Calculated properties

HSE gives the (100) surface of GaAlBAs3 (Imm2) (11.3 Å film) an ionization energy of 5.0 eV.